HSE gives the (Mg(Ga)–Vac(P)) defect complex in zinc blende GaP (charge +1, spin 1/2, about C3v symmetry, nucleus: P with 4 Ga at 2.36 Å, 5.77 Å from the atom with the most spin, mean of 6 alike) (remark: this charge is never the stable one; the isotropic part lacks core polarization) a ³¹P Fermi contact hyperfine constant of 13.4 MHz and an anisotropic part of the ³¹P hyperfine tensor, (A∥ − a_iso)/2 of 1.23 MHz.